| formula | space group | theory | result |
|---|---|---|---|
| Ge3(BO3)2 | R-3c | r2SCAN+rVV10 | effective hole mass mh* along the direction of largest mass 8.76 m0; VB1–VB2 splitting at the VBM 0.20 eV; minimum interband spacing to the next-higher band over near-edge electron states 0.00 eV; smallest energy separation to the next band among states near the valence band maximum 0.00 eV; magnitude of the exchange splitting of the conduction band edge 0.00 eV; splitting between the spin-up and spin-down valence band maxima 0.00 eV |
| BiIBr2 | Pnma | r2SCAN+D3 | effective hole mass mh* along the direction of largest mass 9.35 m0; density of states effective mass of holes mdh 4.26 m0; VB1–VB2 splitting at the VBM 0.10 eV; smallest energy separation to the next band among states near the valence band maximum 0.00 eV; limited conduction-band density-of-states mass 1.59 m0 |
| Ac3AlO6 | Cmc21 | DFT (r2SCAN) | effective hole mass mh* along the direction of largest mass 3.87 m0; VB1–VB2 splitting at the VBM 0.19 eV; minimum interband spacing to the next-higher band over near-edge electron states 0.95 eV; smallest energy separation to the next band among states near the valence band maximum 0.00 eV; magnitude of the exchange splitting of the conduction band edge 0.00 eV; splitting between the spin-up and spin-down valence band maxima 0.00 eV |
| AgHg2AsBr2 | I-42d | DFT (r2SCAN) | effective hole mass mh* along the direction of largest mass 1.42 m0; VB1–VB2 splitting at the VBM 0.57 eV; minimum interband spacing to the next-higher band over near-edge electron states 2.90 eV; smallest energy separation to the next band among states near the valence band maximum 0.49 eV; magnitude of the exchange splitting of the conduction band edge 0.00 eV; splitting between the spin-up and spin-down valence band maxima 0.00 eV |
| BaCdSe2 | P3m1 | r2SCAN+rVV10 | effective hole mass mh* along the direction of largest mass 1.77 m0; VB1–VB2 splitting at the VBM 0.00 eV; minimum interband spacing to the next-higher band over near-edge electron states 2.64 eV; smallest energy separation to the next band among states near the valence band maximum 0.00 eV; magnitude of the exchange splitting of the conduction band edge 0.00 eV; splitting between the spin-up and spin-down valence band maxima 0.00 eV |
| Sr2TaO3N | Immm | a calculation of effective masses (r2SCAN on HSE06's structure, without spin-orbit coupling) | effective hole mass mh* along the direction of largest mass 14.56 m0; VB1–VB2 splitting at the VBM 0.99 eV; minimum interband spacing to the next-higher band over near-edge electron states 1.07 eV; smallest energy separation to the next band among states near the valence band maximum 0.91 eV; magnitude of the exchange splitting of the conduction band edge 0.00 eV; splitting between the spin-up and spin-down valence band maxima 0.00 eV |
| RuAsP | P2/m | DFT (r2SCAN) | effective hole mass mh* along the direction of largest mass 0.49 m0; VB1–VB2 splitting at the VBM 0.47 eV; minimum interband spacing to the next-higher band over near-edge electron states 0.36 eV; smallest energy separation to the next band among states near the valence band maximum 0.40 eV; magnitude of the exchange splitting of the conduction band edge 0.00 eV; splitting between the spin-up and spin-down valence band maxima 0.00 eV |
| AgAlSeS | P3m1 | DFT (r2SCAN) | effective hole mass mh* along the direction of largest mass 2.95 m0; VB1–VB2 splitting at the VBM 0.28 eV; smallest vertical energy difference between the electron band and the next band near the CB edge 1.74 eV; smallest energy separation to the next band among states near the valence band maximum 0.00 eV; magnitude of the exchange splitting of the conduction band edge 0.00 eV; splitting between the spin-up and spin-down valence band maxima 0.00 eV |
| Ba2FeTaO6 | Fm-3m | DFT (r2SCAN) | effective hole mass mh* along the direction of largest mass 1.07 m0; VB1–VB2 splitting at the VBM 0.00 eV; minimum interband spacing to the next-higher band over near-edge electron states 0.00 eV; smallest energy separation to the next band among states near the valence band maximum 0.00 eV |
| Li2In2GeSe6 | Cc | r2SCAN+rVV10 | effective hole mass mh* along the direction of largest mass 1.87 m0; VB1–VB2 splitting at the VBM 0.04 eV; minimum interband spacing to the next-higher band over near-edge electron states 0.49 eV; smallest energy separation to the next band among states near the valence band maximum 0.00 eV; magnitude of the exchange splitting of the conduction band edge 0.00 eV; splitting between the spin-up and spin-down valence band maxima 0.00 eV |
| gugiaite (Ca2BeSi2O7) | - | DFT (r2SCAN) | effective hole mass mh* along the direction of largest mass 14.82 m0; VB1–VB2 splitting at the VBM 0.15 eV; minimum interband spacing to the next-higher band over near-edge electron states 1.29 eV; smallest energy separation to the next band among states near the valence band maximum 0.00 eV; magnitude of the exchange splitting of the conduction band edge 0.00 eV; splitting between the spin-up and spin-down valence band maxima 0.00 eV |
| PtGeS | Pca21 | r2SCAN+rVV10 | effective hole mass mh* along the direction of largest mass 0.73 m0; VB1–VB2 splitting at the VBM 0.52 eV; minimum interband spacing to the next-higher band over near-edge electron states 0.34 eV; smallest energy separation to the next band among states near the valence band maximum 0.00 eV; magnitude of the exchange splitting of the conduction band edge 0.00 eV; splitting between the spin-up and spin-down valence band maxima 0.00 eV |